Simulation summary

compound, space group, case, theory, remark, result
In2Al5As5Sb2, Cm, "Pb substituting for In (site 2 of 2), substitution level 1/6", r²SCAN, -, calculated occupied-unoccupied gap 0.000 eV
LiLa2FeO6, R-3, -, vdW-DF-C09, not the ground state, largest atomic spin magnetic moment 2.252 μB
Ca2Al7Ga, C222, -, LDA, doubtful: it includes the strain energy of another functional's geometry, ΔH_mix relative to CaAl4 (I4/mmm) and CaGa4 (I4/mmm) 7.665 meV atom⁻¹
Cs3IrH6 (110) surface, Fm-3m, 12.7 Å thick film, HSE06, -, slab thickness between the outermost nuclei 11.63 Å; smallest interatomic separation 1.655 Å
FrOsF6, R-3, "neutral vacant F site, supercell of 24 atoms", HSE06, -, calculated width of the largest electronic gap close to E_F 2.501 eV; calculated occupied-unoccupied gap 2.501 eV; total spin magnetic moment of the cell 10 μB; largest atomic spin magnetic moment 2.189 μB
TiWMn4, F-43m, "neutral H in an interstitial position, 24-atom supercell, referenced to the pure elements", PBEsol, -, defect formation energy 0.15 eV
Mn3Co2 (110) surface, C2/m, 8.8 Å thick film, SG4, doubtful: it includes the strain energy of another functional's geometry, surface energy per unit area 3.81 J/m²
Cu6SbAsSe8, Amm2, -, HSE06, doubtful: it includes the strain energy of another functional's geometry, enthalpy of formation -0.14 eV/atom
Sc2IrCo (110) surface, Fm-3m, 4.4 Å thick film, PBEsol, -, calculated energy gap 0.00 eV
Ti6Co7Al16, Fm-3m, "Mn substituting for Co (site 1 of 2), 1 in 7", AM05, doubtful: it includes the strain energy of another functional's geometry, substitutional energy 1.53 eV
TaSi2C3 (010) surface, Cmc2_1, 8.5 Å thick film, HSE06, -, E_vac − E_F 4.33 eV
NbP2 (010) surface, C2/m, 4.9 Å thick film, r²SCAN, -, surface energy per unit area 1.93 J/m²
YZrAs, P4/nmm, "(100) surface, 8.1 Å film", AM05, -, E_vac − E_F 2.83 eV
FePt8, -, "(100) thin film, parent-cubic {110} orientation, thickness of about 8 Å, with replacement of the outermost platinum by palladium", r²SCAN, -, DOS near E_F (about ±0.2 eV) 0.923 states/eV per atom; electron spin polarization in an energy window around E_F -22.83 %; largest atomic spin magnetic moment 3.515 μB
Co2Ga2Sn, P-3m1, -, PBEsol, -, B_0 145 GPa
Nb3WV2C6, Pm, "neutral vacant vanadium site (site 1 of 2), 24-atom supercell, referenced to the pure elements", r2SCAN+SOC, doubtful: it includes the strain energy of another functional's geometry, defect formation energy 4.42 eV
ZrSSe, P2/m, "neutral Zr vacancy (next to 2 S and 4 Se), 24-atom cell, from the pure elements", MS2, doubtful: it includes the strain energy of another functional's geometry, defect formation energy 6.75 eV
MnPt2Zn8, Immm, -, optB88-vdW, not the ground state, calculated energy gap 0.00 eV
Sc2ZrIn, -, "(100) thin film, thickness ≈ 13 Å, indexed as {110} in the underlying tetragonal cell, Ti substituted for the outermost Sc", r²SCAN, -, DOS near E_F (about ±0.2 eV) 1.255 states/eV per atom
TaWMo2Se8, Cm, "Bi substituting for Mo (site 1 of 2), substitution level 1/4", r²SCAN, -, DOS near E_F (about ±0.4 eV) 0.422 states/eV per atom
TiTaCr4, F-43m, "Zr substituting for Ti, substitution level 1/4", PET-MAD-S 1.6 (machine-learned potential), -, substitutional energy 0.51 eV
MnAl6Si2, P-62m, -, PBEsol, -, C33 129.2 GPa; C44 64.81 GPa; polycrystalline Poisson's ratio ν (Hill average) 0.260; longitudinal sound velocity v_l (polycrystalline) 7.401 km/s; aggregate shear-wave velocity V_S 4.214 km/s; θ_D from the mean sound velocity 563.8 K
Al2C, P-3m1, "Pb substituting for Al, substitution level 1/18", r2SCAN+rVV10, -, DOS near E_F (about ±0.4 eV) 0.131 states/eV per atom
V6MnIn, Pm-3, "neutral vanadium-on-In antisite defect, 32-atom supercell, referenced to the pure elements", r²SCAN, -, defect formation energy -0.83 eV